compound	symmetry	method	result
ErBiO$_{3}$(111) surface	Ibca, orthorhombic	r2SCAN+rVV10	surface energy 0.8 J/m2
MoAlB MAB phase	Cmcm	RPA on RPBE's orbitals, for r2SCAN's lowest face	surface energy by the RPA 2.02 J/m²